Simulation summary

NH3 adsorbed on Rh(211) precovered with 1.7 (EtCp) per nm² (1.78 nm² cell) was studied in r²SCAN+rVV10//rev-vdW-DF2 (remark: the same calculation in rev-vdW-DF2 missed its lab check on clean surfaces; the slab's lower magnetic state isn't used; the clean surface's cell may differ in width), where its change in adsorption energy relative to the clean surface (positive = weaker binding) equals 0.23 eV.
Within r²SCAN+rVV10//rev-vdW-DF2, NH$_3$ on iridium(111) with a Me-amd precoverage of 2.5 per nm² (1.61 nm² cell, Me-amd: N,N'-dimethylacetamidinate) (remark: the same calculation in rev-vdW-DF2 missed its lab check on clean surfaces; the clean surface's cell may differ in width) is found to have a change in adsorption energy relative to the clean surface (positive = weaker binding) of 0.52 eV.